Simulation summary

compound, symmetry, system, method, remark, result
ZnAl2SiAs4, I-42m, -, rSCAN, doubtful, electron effective mass 0.35 electron masses
CaGeO3 wollastonite, -, "Mn-for-Ge substitution (MnGe) (site 2 of 3), sublattice concentration 1/6", HSE06, -, calculated widest gap near the Fermi level 3.054 eV; calculated gap between filled and empty levels 3.054 eV; net spin moment of the cell 3 μB; largest spin moment on one atom 2.468 μB
LaNi2Pt2Ga6, Amm2, -, OFR2, -, density of states within about 0.4 eV of the Fermi level 0.379 states/eV per atom
CuGaOS(001), P2_1/c, 14.7 Å thick film, HSE06, -, calculated smallest direct gap 1.851 eV